| compound | method | remark | result |
|---|---|---|---|
| a single V adatom on Cu(110) | transition-state theory on RPBE with r2SCAN+rVV10's prefactor | the same calculation in r2SCAN+rVV10 missed its lab check on barriers; the adatom is metastable, as it's lower once it enters or rearranges the surface | k_hop per path along the easiest direction (T = 25 °C) 4.9e+09 s⁻¹; k_hop per path along the easiest direction (T = 100 °C) 1.7e+10 s⁻¹; k_hop per path along the easiest direction (T = 250 °C) 6.9e+10 s⁻¹ |
| Bi monomer on Au(111) | transition-state theory on r2SCAN+rVV10 | this method missed its lab check on barriers | k_hop per path along the easiest direction (T = 25 °C) 1.6e+09 s⁻¹; k_hop per path along the easiest direction (T = 100 °C) 6.4e+09 s⁻¹; k_hop per path along the easiest direction (T = 250 °C) 3.2e+10 s⁻¹; k_hop per path along the easiest direction (T = 400 °C) 7.8e+10 s⁻¹ |